Calculated properties

crystal  space group  functional  formation energy per atom [eV per atom]
Ag3RhPt5  Fmm2  PBEsol  0.09